First-principles data

We ran PBEsol on HSE06 geometries on a chlorine–germanium defect pair (Cl_O–Ge_Zr) in monoclinic ZrO₂ (charge 0, spin 1/2, on the O site with 3 Zr at a mean 2.09 Å, about C1 symmetry, nucleus: Zr with 6 O at 2.05 to 2.24 Å and 1 Cl at 2.44 Å, 4.57 Å from the atom with the most spin) (remark: this charge is never the stable one; the isotropic part is numerically unsure by about 3 MHz; the isotropic part lacks core polarization) and found that its a_iso(⁹¹Zr) is -7.73 MHz.

When a fluorine–lanthanum defect pair (F_O–La_Zr) in ZrHfO₄ in Pc (polar orthorhombic phase, Hf and Zr in alternate (001) planes, charge -1, spin 1/2, on the O site with 1 Hf and 2 Zr at a mean 2.11 Å, about C1 symmetry, nucleus: Zr with 6 O at 2.11 to 2.42 Å and 1 F at 2.17 Å, with the most spin) is calculated with PBEsol on HSE06 geometries (remark: hardly checked against measurements for such a metal; this charge is never the stable one; much of the isotropic part may be the PAW potential's error; the isotropic part is numerically unsure by about 3 MHz; the orbital term is left out, and may be large; the isotropic part lacks core polarization), the a_iso(⁹¹Zr) is 53.7 MHz.